DFT results

Compound	Space group	Case	Theory	Remark	Result
an O vacancy in amorphous In-Sn-Zn oxide (In:Sn:Zn = 4:1:1)	-	Fermi level at the conduction band minimum, against ½O2	HISS	a learned potential made the glass; not checked against measurements	root-mean-square deviation of the formation energy from its site average, charge +2 0.66 eV
CHC(O)CHCC adsorbate on Rh(100)	-	-	optB88-vdW//rev-vdW-DF2	the same calculation in rev-vdW-DF2 missed its lab check	ΔE$_{form}$ with CH$_{4}$, H$_{2}$O and H$_{2}$ gases as the energy reference 5.83 eV
clean rutile GeO$_{2}$ (110) surface	-	ordered monolayer of the carboxylic acid C7H6O2 (R-COOH → RCOO* + H*, R = phenyl, H* on a surface anion), molecular coverage 4.2 nm⁻², 3 per periodic cell	rev-vdW-DF2	this kind of calculation missed its lab check; sensitive to the slab's thickness	molecular layer thickness, taken as the vertical distance from the uncoated surface's top atom to the layer's top atom, H not counted 5.4 angstrom
C-type (bixbyite) In$_{2}$O$_{3}$(111) without adsorbates	-	surface In atom (bonded to 5 O, and to Cl of the adsorbate; 1.1 Å below the adsorbate-free surface's top heavy atom; one of 3 alike) beside reacted HfCl4 (split into Cl3Hf (on In and O) and Cl (on In)), surface coverage 0.56 nm⁻²	r2SCAN ΔSCF on r2SCAN+rVV10 geometries	its lab check passed, but had no case like this; its calibration, in a metal, may not carry over; other products may be lower	In 3d5/2 core ionization energy (relative to the vacuum level of the surface with no adsorbate, calibrated using one experimental peak) 449.84 eV
bare cubic TaN(100), distorted	-	C atom (bonded to 3 H and N; C-N 1.45 Å) of intact adsorbed Sn(NMe2)4, coverage 0.65 per nm²	PBEsol ΔSCF on r2SCAN+rVV10 geometries	its lab check passed, but had no case like this; the thin slab distorts; the surface is metastable, as it has a lower form; the slab is probably too thin, so it may be 0.4 eV off; at best metastable, as a reacted form is lower; the hole is probably overscreened in this small cell; a charge-transfer final state, so the main line may lie higher	E$_{B}$(C 1s) (E$_{F}$ = 0, calibrated to one experimental line) 286.51 eV
pristine AlN (10$\bar{1}$0) facet	-	C atom (in C9H17HfN2; bonded to H, 2 C and Hf; one of 5 alike) of reacted HfCp(NMe2)3 (split into C9H17HfN2 (on Al and N) and C2H6N (on Al)), surface coverage 0.59 nm⁻²	r2SCAN ΔSCF on r2SCAN+rVV10 geometries	not checked against measurements; other products may be lower	C 1s CLS (zero at C attached to H, 2 C and Hf in gas-phase Hf(C5H5)(NMe2)3) 0.15 eV; initial-state part of the C 1s shift (relative to C bonded to H, 2 C and Hf in gaseous HfCp(NMe2)3) 1.19 eV; final-state (screening) contribution to the C 1s core-level binding-energy shift relative to C bonded to H, 2 C and Hf in gaseous HfCp(NMe2)3 -1.04 eV
ZrO$_{2}$	P2$_{1}$/c	tensile loading ∥ [001], lateral and shear stresses relaxed, baddeleyite structure, a < b < c, monoclinic angle β = 99°	DFT-r2SCAN	-	true stress at 1% elongation 1.90 GPa; true stress at 2.5% elongation 5.43 GPa; true stress at 3.8% elongation 8.49 GPa; true stress at 5% elongation 11.4 GPa; true stress at 6.2% elongation 13.8 GPa; true stress at 7.5% elongation 15.5 GPa
MgO	Fm$\bar{3}$m	nearest-neighbor N$_{\mathrm{O}}$–Li$_{\mathrm{Mg}}$ pair, charge +3, spin 1/2, about Cs symmetry, nucleus: Mg with 5 O at 1.95 to 2.14 Å and 1 N at 2.34 Å, 2.34 Å from the atom with the most spin, mean of 2 alike	DD-PBE0 on HSE06 geometries	the isotropic part lacks core polarization	A$_{iso}$(²⁵Mg) 1.84 MHz; ²⁵Mg axial hyperfine parameter b (A∥ = a + 2b) 0.17 MHz
corundum (Al$_{2}$O$_{3}$)	-	nearest-neighbor N$_{\mathrm{O}}$–Ca$_{\mathrm{Al}}$ pair, defect charge of 0	DFT-r2SCAN	-	Bader atomic charge at a single Al site (distance to defect centre: 4.6 Å) 2.50 e
amorphous In-Ga-Zn-O (In:Ga:Zn = 2:1:2)	-	Zn atom (bonded to 5 O; to 4 O without the defect; 3.31 Å from the defect) at an O vacancy with one H 3.2 Å away (charge -1; as H on metal; the missing O was bonded to 1 In, 1 Ga and 2 Zn; the metals nearest to the vacant site are Ga at 1.5 Å, In at 1.9 Å, Zn at 2.2 Å, In at 3.0 Å and In at 3.6 Å)	HSE06 on r2SCAN geometries	such values missed their lab check; a learned potential made the glass; metals trap two of the electrons, and in HSE06 such forms are almost never as stable as charge +1; the sign means little, as η is near 1	nuclear quadrupole coupling constant C_Q of ⁶⁷Zn -5.8 MHz
surface step PtF$_{6}$* + Al* → PtF$_{5}$* + AlF* on the (111) face of platinum	-	-	harmonic transition-state theory on r2SCAN+rVV10//rev-vdW-DF2	the same calculation in rev-vdW-DF2 missed its lab check on barriers; no saddle was found on the path	base-10 logarithm of the per-site reverse rate constant in s⁻¹ at 300 °C and unit coverages -16.0
α-quartz SiO$_{2}$	P3$_{2}$21	nearest-neighbor Vac$_{\mathrm{O}}$–S$_{\mathrm{O}}$ pair, charge +1, spin 1/2, about C1 symmetry, nucleus: O with 2 Si at 1.61 Å, 4.64 Å from the atom with the most spin	r2SCAN on HSE06 geometries	this charge is never the stable one	¹⁷O quadrupolar coupling constant C$_{Q}$ -5.15 MHz; integrated spin magnetization in the atom's Voronoi volume 0.011 electrons
abstraction Nb(CH$_{3}$)$_{3}$Cl$_{2}$(g) + OH(g) → Nb(CH$_{2}$)(CH$_{3}$)$_{2}$Cl$_{2}$(g) + H$_{2}$O(g)	-	-	PW6B95-D3(BJ)//ωB97X-D3(BJ)	the same calculation in ωB97M-V missed its lab check on transition metals' reaction enthalpies; a species has a lower, rearranged form	heat of reaction ΔH at 298 K -86.8 kJ mol⁻¹
NbOI$_{2}$-type monolayer NbOClI oriented with Cl above and I below	-	initialized with a polar distortion and relaxed	DFT (LDA)	not checked against measurements; it has no polar well	lattice constant along the metal-oxygen chain axis 3.822 angstrom; unit-cell length along the halogen-bridged direction 7.053 angstrom; thickness measured from the bottom atomic plane to the top atomic plane 4.18 angstrom; metal dimerization Δ = d$_{long}$ − d$_{short}$ of the M–M distances across the halogen bridges 1.042 angstrom; electrostatic potential step ΔV (upper minus lower vacuum) -0.999 V
SiO$_{2}$/Si(001) (model 2)	-	O atom (bonded to 2 Si at 1.62 Å with an angle of 124°; 3.3 Å from the defect's centre; 5.0 Å into the amorphous SiO2 from the other interface) at an O vacancy (charge 0; 5.2 Å into the amorphous SiO2 from the interface) in a stack	DFT-HSE06	one small model of the interface	IAO partial charge on O in the ground state -0.92 e
Si$_{2}$Cl$_{6}$(ads) → SiCl$_{2}$SiCl$_{3}$(ads) + Cl(ads) on TaSi$_{2}$(10$\bar{1}$2) (Si termination, Br precoverage 6.5 nm⁻²)	-	surface cell area 1.53 nm²	r2SCAN+rVV10//rev-vdW-DF2	the same calculation in rev-vdW-DF2 missed its lab check on clean surfaces' barriers; the barrier may be too high, as the path starts above the reactants' lowest state; the layer rearranges into a higher form than its reference, and a lower one may exist; DFT didn't follow the whole path	reaction barrier measured from the adsorbed reactant 2.54 eV; E$_{TS}$ − E(gas-phase reactant) 2.05 eV; TS energy shift, covered minus clean surface, gas-referenced 2.18 eV
an N dangling bond (backed by three Ga) near the interface of HfO2 on GaN(0001)	-	1.2 Å into the GaN from interface 2, the N face, (000-1), of GaN against HfO2, total charge 0, reaction: N• + H2 → N-H + H	r2SCAN+rVV10 + transition-state theory with a kT/h prefactor	one path at one site in one model; the released atom ends up bonded, not free; the products have a lower arrangement; not checked against measurements	log10 of the backward rate constant in s⁻¹, including ZPE correction, at 125 °C -11.8; log10 of the backward rate constant in s⁻¹, including ZPE correction, at 400 °C -1.5
γ-polytype InSe (R3m) where Cl occupies 2% of the Se sites, dopant density 3.4 × 10²⁰ cm⁻³	-	bulk layered crystal, neutral periodic doping, site neighboring 3 In on the upper (+z) half of its layer, lattice not relaxed after doping (undoped r2SCAN+rVV10), without SOC	TASK on r2SCAN+rVV10 geometries	not checked against measurements; the band is ill-defined at some k-points	band velocity renormalization v/v$_{undoped}$ at the Fermi surface (corrected for Brillouin-zone folding) 0.90; spectral weight of the band crossing E$_{F}$ after unfolding 70 %; contribution of chlorine orbitals to the band on the Fermi surface (FS) 5.0 %; pre-doping band weight on the replaced atom at E$_{F}$ 0.8 %
isolated Ag adatom on Au(111)	-	-	transition-state theory on r2SCAN+rVV10	this method missed its lab check on barriers; only a scale, as the barrier is under 3 kT	site-to-site jump frequency per path along the easiest direction at 100 °C 1.1e+11 s⁻¹; site-to-site jump frequency per path along the easiest direction at 250 °C 2.3e+11 s⁻¹; site-to-site jump frequency per path along the easiest direction at 400 °C 3.5e+11 s⁻¹
h-BN	P6$_{3}$/mmc	nearest-neighbor Be$_{\mathrm{B}}$–B$_{\mathrm{N}}$ pair, at the measured lattice, charge 0, spin 1/2, about Cs symmetry, nucleus: N with 3 B at 1.49 Å and 1 Be at 1.92 Å, 3.6 Å from the atom with the most spin	DD-PBE0 on HSE06 geometries	-	¹⁴N isotropic hyperfine coupling constant 2.37 MHz; axial part b of the ¹⁴N hyperfine interaction (A∥ = a$_{iso}$ + 2b) 0.56 MHz; ¹⁴N NQCC 0.11 MHz; integrated spin magnetization in the atom's Voronoi volume 0.008 electrons
amorphous In-Ga-Zn-O (In:Ga:Zn = 1:4:1)	-	O atom (neighbours Ga at 1.87 Å (which has 5 O), Ga at 1.89 Å (5 O), In at 2.14 Å (6 O); 2.59 Å from the defect) at an O vacancy holding one H (charge -1; as H on metal; the missing O was bonded to 2 Ga; nearest metals Ga at 1.9 Å, Ga at 2.3 Å, Zn at 2.6 Å, Ga at 2.9 Å and Zn at 3.0 Å)	r2SCAN ΔSCF	not checked against measurements; a learned potential made the glass; metals trap two of the electrons, and in HSE06 such forms are almost never as stable as charge +1; without the cell's charged background, about 0.2 eV higher per unit of positive charge	O 1s binding energy relative to the average for oxygen in the defect-free film -0.56 eV
ordered In$_{0.75}$Al$_{0.25}$As	P$\bar{4}$3m	Sr$_{\mathrm{Al}}$ defect, ordered alloy	r2SCAN+rVV10	-	shortest Sr–As bond length, q = 0 2.91 angstrom; strontium displacement from the lattice site in the 0 charge state 0.62 angstrom; shortest Sr–As bond length, q = -1 2.91 angstrom; strontium displacement from the lattice site in the -1 charge state 0.45 angstrom
Ru(10$\bar{1}$0) bearing 6.5 terrace Cl per nm²	-	etch step *RuO2Cl + *Cl → RuO2Cl2(g) (the Ru is an adatom, and takes Cl from the terrace), 0.92 nm² surface cell	r2SCAN+rVV10	not checked against measurements; a higher saddle may lie on the way; r2SCAN+rVV10's magnetism here may be an artefact; the product is barely a minimum; the saddle may be that of another motion	backward barrier from the adsorbed product state 0.01 eV
beta-Ga$_{2}$O$_{3}$	C2/m	Sr$_{\mathrm{Ga}}$ defect, octahedrally coordinated Ga site, q = -1, defect density 1e20 cm⁻³, without phonon-carrier scattering	PBEsol (partly with r2SCAN force constants) + T-matrix and Boltzmann transport	the same calculation in r2SCAN missed its lab check on dopants that give free carriers; the defect's scattering is probably a little low; the longest shear waves are probably too slow	mean inverse phonon lifetime at 1 THz from defect-induced force-constant changes alone 0.93 ns⁻¹
the reaction CO2* → CO* + O* on Ru/Si-terminated CsCl-type RuSi(110) precovered with 6.2 CO per nm²	-	0.97 nm² cell	rev-vdW-DF2	this method missed its lab check on clean surfaces' barriers; any barrier to entering the layer is left out	E$_{TS}$ − E(gas-phase reactant) 0.06 eV
A-type La$_{2}$O$_{3}$	-	Ti$_{\mathrm{La}}$ defect, charge +2, spin 1/2, about Cs symmetry, nucleus: La with 7 O at 2.31 to 2.69 Å, 2.67 Å from the atom with the most spin	DD-PBE0 on HSE06 geometries	-	integrated spin magnetization in the atom's Voronoi volume 0.012 electrons
interstitial-type O defect near the interface of an orthorhombic Hf$_{0.5}$Zr$_{0.5}$O$_{2}$(100) layer on non-crystalline SiO$_{2}$	-	0.2 Å into the orthorhombic Hf0.5Zr0.5O2 from interface 1, bonded to 1 Hf + 2 Zr at charge +1, bonded to 1 Hf + 2 Zr at charge -2	HISS	one site in one model; the defect moves or rebonds away from this site; the same calculation in HSE06 missed its lab check	defect charge transition energy (+1/0) above the valence band edge of orthorhombic Hf$_{0.5}$Zr$_{0.5}$O$_{2}$ 2.41 eV; defect charge transition energy (0/-2) above the valence band edge of orthorhombic Hf$_{0.5}$Zr$_{0.5}$O$_{2}$ 2.57 eV
I/Si(100), coverage 1.7 I nm⁻², adsorbed on the clean p(2×2) buckled-dimer reconstruction	-	removal of one surface atom as SiI(g), 1.18 nm² surface cell	HSE06//r2SCAN+rVV10	not checked against measurements; an upper bound	energy of removal at the most favourable site found, using surface ligands where any are needed 5.75 eV
monoclinic HfO$_{2}$	-	nearest-neighbor Zr$_{\mathrm{Hf}}$–La$_{\mathrm{Hf}}$ pair, M$_{tot}$ = 3 μ_B at q = +2, M$_{tot}$ = 2 μ_B at q = +1	HISS	the host also self-traps holes; such values missed their lab check	vertical absorption energy for exciting a valence band electron to the defect at charge +2 2.24 eV
rutile-type TiO$_{2}$ with 1 Zn and 2 Sb substituted on the Ti sublattice per 16-formula-unit cell	-	lowest-energy configuration found, zero stress, space group P1	DFT-PBEsol	not checked against measurements; the rutile cell can't hold a distortion that may lower it	calculated bandgap 1.91 eV
wurtzite InN	-	Hf$_{\mathrm{In}}$ defect, charge +1, defect conc. 1E20 cm-3, w/o free-carrier scattering	HSE06 (partly with r2SCAN force constants) + T-matrix and Boltzmann transport	the same calculation in r2SCAN missed its lab check on dopants that give free carriers; the defect's scattering is probably a little low	mean inverse phonon lifetime at 0.5 THz from defect-induced force-constant changes alone 0.0028 ns⁻¹; mean inverse phonon lifetime at 1 THz from defect-induced force-constant changes alone 0.047 ns⁻¹; mean inverse phonon lifetime at 1.5 THz from defect-induced force-constant changes alone 0.25 ns⁻¹; mean inverse phonon lifetime at 2 THz from defect-induced force-constant changes alone 0.87 ns⁻¹; mean inverse phonon lifetime at 3 THz from defect-induced force-constant changes alone 7.7 ns⁻¹; mean inverse phonon lifetime at 4 THz from defect-induced force-constant changes alone 22 ns⁻¹
W	Im$\bar{3}$m	random substitution of tungsten by iodine, concentration of 3.0 per 100 host sites, no thermal vibrations, isotropic average	PBEsol + Kubo-Greenwood	spin-orbit coupling, which is left out, would probably raise it	ρ$_{0}$ 31.9 micro-ohm cm; residual resistivity per unit defect concentration 11 μΩ cm per % of sites